compound; space group; method; result
O₉Ru₃Sr; P2₁/m, No. 11; r2SCAN meta-GGA; "strontium 4d density of states at the Fermi energy per eV per strontium atom 0.023; ruthenium 4d density of states at the Fermi energy per eV per ruthenium atom 0.66; oxygen 2p density of states at the Fermi energy per eV per oxygen atom 0.32"
Al₄La₂Pt₃Sn; P-4m2, No. 115; r2SCAN meta-GGA; D(E_F) 0.57 per eV per atom